Computed values

compound, symmetry, system, theory, work function [eV]
PdAu2Zn2 (10-11), R-3m, film thickness 10.8 Å, HSE, 4.07